Crystal  Symmetry  Functional  Heat of formation [eV per atom]
ScTiN  P6̄m2  DFT-r2SCAN  -1.29
Mg₂Cd₄SeSTe₄  C2  DFT-PBEsol  -0.51